- ordered Mo0.25W0.75 (Fm-3m), (001) biaxial strain, ε = -1%: PET-MAD-S 1.6 (machine-learned potential) mean atomic volume 15.7 A^3/atom
- B2 MgSc (Pm-3m): r²SCAN mean atomic volume 23.3 A^3/atom